Calculated properties

Formula, Case, Method, Remark, Result
"I loss from SiBrI2* to give SiBrI* and I* on Si-terminated C49-TiSi2(021) (a axis shortest, b axis longest)", -, rev-vdW-DF2, not checked against measurements; the surface itself rearranges; an adsorbate has partly split, reaction energy (each species adsorbed separately) -0.56 eV
Hf(cyclo[CCHCHCHCH]) adsorbed on Hf/N-terminated HfN(100), -, rev-vdW-DF2, the program warned about an electronic state, net Bader charge on the adsorbate -0.24 e; work function change on adsorption (one adsorbate per 1.03 nm²) 0.48 eV; highest harmonic wavenumber of the adsorbate 3125 cm-1
clean Cu(111) surface, "reaction [C2H3O2]* + Ru(dmbd)(CO)3 → [C2H3O2]Ru(dmbd)(CO)2* + CO (Ru(dmbd)(CO)3 = tricarbonyl(2,3-dimethylbutadiene)ruthenium) at a full inhibitor layer of acetic acid (bound by AcOH → C2H3O2* + ½ H2; 6.7 per nm²), less one molecule per cell,, 1.48 nm² surface unit cell", r²SCAN+rVV10, an unconfirmed saddle, Bader charge of the reacting O atom at the transition state -1.25 e; Bader charge of the reacting Ru atom at the transition state 0.90 e; Bader charge of the reacting C atom at the transition state 1.08 e
bond scission in a free In(OSiH3) molecule yielding In and SiH3O, -, ωB97M-V//ωB97X-D3(BJ), not checked against measurements, bond dissociation energy at 0 K 4.38 eV
gaseous NH3, name: ammonia, PBE0-D3(BJ)//ωB97X-D3(BJ), -, vertical ionization energy 10.77 eV; adiabatic ionization energy 10.02 eV
substitutional Ag on one Al site 5.8 Å below the Al-terminated RuAl(100) surface, -, rev-vdW-DF2, -, height of Ag above the clean surface's top atoms -5.77 Å; displacement of Ag from the lattice site 0.02 Å; distance from Ag to the nearest Ru 2.63 Å; distance from Ag to the nearest Al 2.98 Å; Bader charge of Ag -0.19 e; largest displacement of a host atom 0.06 Å
baddeleyite-type HfO2, "C dopant on an O site, global-minimum configuration found for each charge state", HSE, not checked against measurements, transition level above valence band (+3/+1) 2.88 eV; pressure coefficient of the transition level's height above the valence band (+3/+1) 8 meV/GPa; pressure coefficient of the transition level's depth below the conduction band (+3/+1) -7 meV/GPa
α-cristobalite SiO2(101) with 4.9 single silanols per nm², "reaction O-Si(SiCl3)Cl2* + H2O → O-Si(SiCl3)Cl(OH)* + HCl (co-reactant's ligand exchange; following O-H* + Si2Cl6 → O-Si(SiCl3)Cl2* + HCl; the grafted Si is bonded to one O of the surface; SiCl3 = trichlorosilyl), 1.63 nm² cell", RPBE//r²SCAN+rVV10, not checked against measurements, "adsorption energy before reaction (negative if bound) -0.19 eV; reaction energy (from the separated reactants to the separated products) -0.34 eV; reaction energy (from the separated reactants to the adsorbed products, before desorption) -0.31 eV; desorption energy of the gaseous product -0.03 eV"
amorphous InGaZnO4 of low density (4.75 g/cm³), "O atom (bonded to 1 In, 1 Ga and 1 Zn; 3.18 Å from the defect) at an O vacancy holding two H (charge 0; as two H on metals; the missing O was bonded to 2 In and 1 Ga; nearest metals Ga at 1.9 Å, In at 2.3 Å, In at 2.3 Å, In at 3.5 Å and Zn at 4.0 Å)", r²SCAN, not checked against measurements; a learned potential made the glass; with the core hole its sign may differ, initial-state O 1s binding-energy shift (relative to its element's mean in the defect-free film) -0.32 eV; initial-state O 1s binding-energy shift (relative to the same atom without the defect) -0.05 eV
gas-phase dissociative ionization e⁻ + Zn(CH2SiMe3)Cl → Zn(CH2SiMe3)⁺ + Cl + 2 e⁻, -, PBE0-D3(BJ)//ωB97X-D3(BJ), not checked against measurements, thermochemical threshold energy at 0 K 11.49 eV
wurtzite-structure Al0.75Sc0.25N with 16.7% of its cation sites occupied by La, "(0001) layer, +1% biaxial strain, one quasi-random Al28Sc12La8N48 structure, lowest polarization-inversion path found with no constraint on the path, 48 formula units", HSE06 on r²SCAN+rVV10 geometries, not checked against measurements, switching barrier 22.5 meV per formula unit
gas-phase reaction SbH2(iPr) → SbH + C3H8, -, PBE0-D3(BJ), not checked against measurements, reaction enthalpy at 298 K 66.0 kJ/mol; reaction entropy at 298 K and 1 bar 131 J/(mol K)